Calculated properties

The reaction HCOOH → O2CH* + H* (by O-H scission, opening one of the surface's Si-N bonds) on amorphous Si3N4 film surface with NH2 and NH site densities of 4.3 and 4.3 nm⁻², respectively (at a gas pressure of 10 Pa, in a 1.16 nm² simulation cell) was studied in transition-state theory on HSE06-D3(BJ)//r2SCAN+rVV10 (remark: r2SCAN+rVV10 missed its lab check on sticking probabilities; its edge-sharing tetrahedra may be unusually reactive; one patch of a glass that a learned potential made; the saddle may be that of another motion; the slab has a lower form; with estimated vibrations), where its decadic logarithm of the rate coefficient in s⁻¹ for reaction out of the adsorbed state at 250 °C equals 8.9. Ce substituting for Zn (Ce_Zn) in wurtzite OZn (P63mc) was studied in DD-RSH-CAM (remark: not checked against measurements), where its zero-phonon transition energy for hole capture by the q = +1 defect equals 2.48 eV, its Franck–Condon relaxation energy on hole trapping by the +1 charge state equals 1.15 eV, its mean phonon energy ħω for hole capture at q = +1 equals 70 meV, its S (Huang–Rhys, lower bound) for h⁺ capture at q = +1 equals 16.4, its classical barrier height Eb for nonradiative h⁺ capture at q = +1 equals 0.38 eV and its Eem (radiative h⁺ capture, initial charge +1) equals 1.33 eV. a single gas-phase pair of neutral Co and Te atoms (lowest state found, referenced to the free atoms) was studied in scalar-relativistic Hartree-Fock (remark: not checked against measurements), where its potential energy of interaction with the atoms 1.3 Å apart equals 46.47 eV, its potential energy of interaction with the atoms 1.4 Å apart equals 30.95 eV, its potential energy of interaction with the atoms 1.5 Å apart equals 20.36 eV, its potential energy of interaction with the atoms 1.6 Å apart equals 13.32 eV, its potential energy of interaction with the atoms 1.8 Å apart equals 5.384 eV and its potential energy of interaction with the atoms 2 Å apart equals 1.797 eV. gaseous SiF4(NHMe2)⁻ (doublet, in loosely held pieces, anion of: (dimethylamine)tetrafluorosilicon) was studied in ωB97X-D3(BJ) (remark: the ion is at best metastable), where its Hirshfeld atomic charge of Si equals 0.23 e, its least positive Hirshfeld partial charge among the fluorine atoms equals -0.31 e, its maximum F partial atomic charge (Hirshfeld) equals -0.26 e, its net Hirshfeld spin population at the Si site equals 0.70, its least positive Hirshfeld spin population of any fluorine atom equals 0.03 and its maximum Hirshfeld net spin (α − β) at any one fluorine centre equals 0.11. The reaction RuO4 → RuO3* + O* at a full inhibitor layer of HCOOH (bound by HCOOH → CHO2* + ½ H2; 6.7 per nm²) on bare Cu(111) (1.48 nm² cell) was studied in r2SCAN+rVV10 (remark: a surface atom is drawn up, over an unknown barrier; an unconfirmed saddle; the inhibitors move aside, over an unknown barrier), where its Bader partial charge on the reacting Ru atom in the transition-state structure equals 1.89 e and its Bader partial charge on the reacting O atom in the transition-state structure equals -1.05 e. Within r2SCAN+rVV10, wurtzite ZnO co-doped with Li (16.7% of cation sites) and Y (16.7% of cation sites) (zero stress, one Zn32Li8Y8O48 special quasirandom structure (SQS)) (remark: the same calculation in HSE06 missed its lab check) is found to have a calculated band-gap energy (counting any defect levels) of 1.9 eV. Within r2SCAN, an O atom (neighbours Zn at 1.99 Å (which has 4 O), In at 2.09 Å (6 O), In at 2.10 Å (6 O), Zn at 2.11 Å (3 O); 2.53 Å from the defect) at interstitial H (charge -1; as H on metal; nearest metals Zn at 1.6 Å, Zn at 1.9 Å, Zn at 2.6 Å, Ga at 2.8 Å and Zn at 3.2 Å) in amorphous mixed oxide of indium, gallium and zinc in the atomic proportions 1:1:2 (remark: such values missed their lab check; a learned potential made the glass; usually not the lowest form at this charge) is found to have a ¹⁷O quadrupole coupling constant (C_Q) of 1.76 MHz and an asymmetry parameter η of the electric field gradient tensor of 0.34. Within ωB97M-V without VV10//ωB97X-D3(BJ), gaseous GeFI2 (name: fluorodiiodogermyl radical) is found to have a molecular dipole moment of 1.55 D. Ag substituting for Ti (Ag_Ti) in rutile O2Ti (P42/mnm) (spin-polarized, total moment 1 μB at charge state 0 and 0 μB at charge state -1, not the lowest-energy structure but a metastable one at charge state 0) was studied in r2SCAN (remark: the spin is unsure; depends on the cell's size; such energies were too low in their lab check), where its vertical luminescence energy for conduction-band electron capture, initial defect charge 0 equals 1.18 eV. Within CCSD(T)//ωB97X-D3(BJ), the gas-phase dissociative ionization e⁻ + AlH2Me → AlHMe⁺ + H + 2 e⁻ (remark: not checked against measurements) is found to have a 0 K thermochemical limit for the reaction of 10.21 eV. Pca21-phase ZrO2 doped with 6.25% Gd and 6.25% Sc (cation-site basis) and containing 3.12% compensating O vacancies (O-site basis) (no applied stress, one quasirandom Zr28Gd2Sc2O62 supercell, single-domain homogeneous reversal, Pbcm-mediated, O crossing from one side of the cation planes to the other) was studied in HSE06 on r2SCAN+rVV10 geometries (remark: a more distorted form of the stress-free polar phase is lower; 4f levels left out), where its calculated band-gap energy (at the transition state) equals 4.8 eV. the elementary step AlHBr2* + * → AlHBr* + Br* on Al3Ta(110) with Al termination was studied in harmonic transition-state theory on optB88-vdW//rev-vdW-DF2 (remark: the same calculation in rev-vdW-DF2 missed its lab check on barriers), where its log10 of the rate constant of the forward reaction in s⁻¹ at 200 °C equals 6.0, its log10 of the rate constant of the forward reaction in s⁻¹ at 300 °C equals 7.2, its log10 of the rate constant of the forward reaction in s⁻¹ at 400 °C equals 8.0, its 300 °C reverse rate constant per site at unit coverages, log10(k/s⁻¹) equals 11.4 and its log₁₀ of the surface reaction probability per collision from the gas phase at 300 °C equals 0.0.